{"formula": "orthorhombic La3 Rh2 Si3", "sg": "#63", "xc": "r2SCAN meta-GGA", "5d-projected local density of states at the Fermi level per eV per lanthanum atom": 0.78, "4f-projected local density of states at the Fermi level per eV per lanthanum atom": 0.086, "4d-projected local density of states at the Fermi level per eV per rhodium atom": 0.52, "3p-projected local density of states at the Fermi level per eV per silicon atom": 0.38}
{"formula": "monoclinic Ga2 In2 Sr3", "sg": "#12", "xc": "r2SCAN meta-GGA", "4d-projected local density of states at the Fermi level per eV per strontium atom": 0.32, "5s-projected local density of states at the Fermi level per eV per indium atom": 0.025, "5p-projected local density of states at the Fermi level per eV per indium atom": 0.46, "4s-projected local density of states at the Fermi level per eV per gallium atom": 0.009, "4p-projected local density of states at the Fermi level per eV per gallium atom": 0.23}
{"formula": "Mg4Au3Bi", "sg": "R-3m", "xc": "r2SCAN meta-GGA", "5d-projected local density of states at the Fermi level per eV per gold atom": 0.042, "6s-projected local density of states at the Fermi level per eV per bismuth atom": 0.014, "6p-projected local density of states at the Fermi level per eV per bismuth atom": 0.35}
{"formula": "tetragonal Ga1 Pt6 Y1", "sg": "#123", "xc": "r2SCAN meta-GGA", "4d-projected local density of states at the Fermi level per eV per yttrium atom": 0.14, "5d-projected local density of states at the Fermi level per eV per platinum atom": 0.80, "4s-projected local density of states at the Fermi level per eV per gallium atom": 0.020, "4p-projected local density of states at the Fermi level per eV per gallium atom": 0.13}
{"formula": "Y3CuSe2", "sg": "C2/m", "xc": "r2SCAN meta-GGA", "4d-projected local density of states at the Fermi level per eV per yttrium atom": 0.94, "3d-projected local density of states at the Fermi level per eV per copper atom": 0.073, "4p-projected local density of states at the Fermi level per eV per selenium atom": 0.072}
{"formula": "monoclinic Au2 Ba1 Bi2", "sg": "#11", "xc": "r2SCAN+rVV10", "5d-projected local density of states at the Fermi level per eV per barium atom": 0.27, "5d-projected local density of states at the Fermi level per eV per gold atom": 0.10, "6s-projected local density of states at the Fermi level per eV per bismuth atom": 0.021, "6p-projected local density of states at the Fermi level per eV per bismuth atom": 0.48}
{"formula": "hexagonal Hf1 Sn6 Ta6", "sg": "#191", "xc": "r2SCAN meta-GGA", "5d-projected local density of states at the Fermi level per eV per hafnium atom": 0.47, "5d-projected local density of states at the Fermi level per eV per tantalum atom": 0.62, "5s-projected local density of states at the Fermi level per eV per tin atom": 0.010, "5p-projected local density of states at the Fermi level per eV per tin atom": 0.085}
{"formula": "monoclinic Ba6 Bi2 P1 S1", "sg": "#14", "xc": "r2SCAN+rVV10", "5d-projected local density of states at the Fermi level per eV per barium atom": 0.47, "6s-projected local density of states at the Fermi level per eV per bismuth atom": 0.016, "6p-projected local density of states at the Fermi level per eV per bismuth atom": 0.12, "3p-projected local density of states at the Fermi level per eV per phosphorus atom": 0.057, "3p-projected local density of states at the Fermi level per eV per sulfur atom": 0.028}
{"formula": "CaYMn2O6", "sg": "Pmn21", "xc": "r2SCAN+U", "3d-projected local density of states at the Fermi level per eV per calcium atom": 0.007, "4d-projected local density of states at the Fermi level per eV per yttrium atom": 0.015, "3d-projected local density of states at the Fermi level per eV per manganese atom": 0.38, "2p-projected local density of states at the Fermi level per eV per oxygen atom": 0.090}
{"formula": "orthorhombic La2 Ni1 S5 Zr1", "sg": "#36", "xc": "r2SCAN meta-GGA", "5d-projected local density of states at the Fermi level per eV per lanthanum atom": 0.016, "4f-projected local density of states at the Fermi level per eV per lanthanum atom": 0.010, "3d-projected local density of states at the Fermi level per eV per nickel atom": 0.24, "4d-projected local density of states at the Fermi level per eV per zirconium atom": 0.083, "3p-projected local density of states at the Fermi level per eV per sulfur atom": 0.023}
{"formula": "triclinic S24 Ti13", "sg": "#2", "xc": "r2SCAN meta-GGA", "3d-projected local density of states at the Fermi level per eV per titanium atom": 0.91, "3p-projected local density of states at the Fermi level per eV per sulfur atom": 0.096}
{"formula": "monoclinic As2 Ba2 Cu1", "sg": "#12", "xc": "r2SCAN+rVV10", "5d-projected local density of states at the Fermi level per eV per barium atom": 0.015, "3d-projected local density of states at the Fermi level per eV per copper atom": 0.005, "4s-projected local density of states at the Fermi level per eV per arsenic atom": 0.00, "4p-projected local density of states at the Fermi level per eV per arsenic atom": 0.011}
{"formula": "tetragonal Au1 Be3 Rh2", "sg": "#123", "xc": "r2SCAN meta-GGA", "4d-projected local density of states at the Fermi level per eV per rhodium atom": 0.27, "5d-projected local density of states at the Fermi level per eV per gold atom": 0.081}
{"formula": "monoclinic Ag1 Ba4 Rh1", "sg": "#15", "xc": "r2SCAN meta-GGA", "5d-projected local density of states at the Fermi level per eV per barium atom": 0.31, "4d-projected local density of states at the Fermi level per eV per rhodium atom": 0.073, "4d-projected local density of states at the Fermi level per eV per silver atom": 0.008}
{"formula": "cubic Co1 Ga1 Pt1 Ti1", "sg": "#216", "xc": "r2SCAN meta-GGA", "3d-projected local density of states at the Fermi level per eV per titanium atom": 0.39, "3d-projected local density of states at the Fermi level per eV per cobalt atom": 0.089, "5d-projected local density of states at the Fermi level per eV per platinum atom": 0.089, "4s-projected local density of states at the Fermi level per eV per gallium atom": 0.004, "4p-projected local density of states at the Fermi level per eV per gallium atom": 0.078}
{"formula": "Mg2AlSi", "sg": "P21/m", "xc": "r2SCAN meta-GGA", "3p-projected local density of states at the Fermi level per eV per aluminum atom": 0.32, "3p-projected local density of states at the Fermi level per eV per silicon atom": 0.21}
{"formula": "orthorhombic Bi1 Ge1 La4 N1", "sg": "#63", "xc": "r2SCAN+rVV10", "2p-projected local density of states at the Fermi level per eV per nitrogen atom": 0.082}
{"formula": "Zr5InSb3", "sg": "P63/mcm", "xc": "r2SCAN meta-GGA", "4d-projected local density of states at the Fermi level per eV per zirconium atom": 0.57, "5s-projected local density of states at the Fermi level per eV per indium atom": 0.015, "5p-projected local density of states at the Fermi level per eV per indium atom": 0.13, "5s-projected local density of states at the Fermi level per eV per antimony atom": 0.010, "5p-projected local density of states at the Fermi level per eV per antimony atom": 0.091}
{"formula": "monoclinic Ga1 La2 Pt1", "sg": "#11", "xc": "r2SCAN meta-GGA", "5d-projected local density of states at the Fermi level per eV per lanthanum atom": 0.68, "4f-projected local density of states at the Fermi level per eV per lanthanum atom": 0.11, "5d-projected local density of states at the Fermi level per eV per platinum atom": 0.16, "4s-projected local density of states at the Fermi level per eV per gallium atom": 0.034, "4p-projected local density of states at the Fermi level per eV per gallium atom": 1.03}
{"formula": "Pd2HfSn", "sg": "Pmmn", "xc": "r2SCAN meta-GGA", "4d-projected local density of states at the Fermi level per eV per palladium atom": 0.16, "5d-projected local density of states at the Fermi level per eV per hafnium atom": 0.61, "5s-projected local density of states at the Fermi level per eV per tin atom": 0.011, "5p-projected local density of states at the Fermi level per eV per tin atom": 0.18}
{"formula": "hexagonal Ir4 La1 Zn1", "sg": "#187", "xc": "r2SCAN meta-GGA", "5d-projected local density of states at the Fermi level per eV per lanthanum atom": 0.22, "4f-projected local density of states at the Fermi level per eV per lanthanum atom": 0.071, "5d-projected local density of states at the Fermi level per eV per iridium atom": 0.91, "3d-projected local density of states at the Fermi level per eV per zinc atom": 0.015}
{"formula": "hexagonal Ba2 Ca3 Si7", "sg": "#189", "xc": "r2SCAN meta-GGA", "5d-projected local density of states at the Fermi level per eV per barium atom": 0.30, "3d-projected local density of states at the Fermi level per eV per calcium atom": 0.25, "3p-projected local density of states at the Fermi level per eV per silicon atom": 0.14}
{"formula": "orthorhombic Ac1 F6 Rb2", "sg": "#71", "xc": "r2SCAN meta-GGA", "6d-projected local density of states at the Fermi level per eV per actinium atom": 0.002, "5f-projected local density of states at the Fermi level per eV per actinium atom": 0.095, "2p-projected local density of states at the Fermi level per eV per fluorine atom": 1.26}
{"formula": "hexagonal Ag2 Al1 La1", "sg": "#194", "xc": "r2SCAN meta-GGA", "5d-projected local density of states at the Fermi level per eV per lanthanum atom": 1.89, "4f-projected local density of states at the Fermi level per eV per lanthanum atom": 0.14, "4d-projected local density of states at the Fermi level per eV per silver atom": 0.098, "3p-projected local density of states at the Fermi level per eV per aluminum atom": 1.19}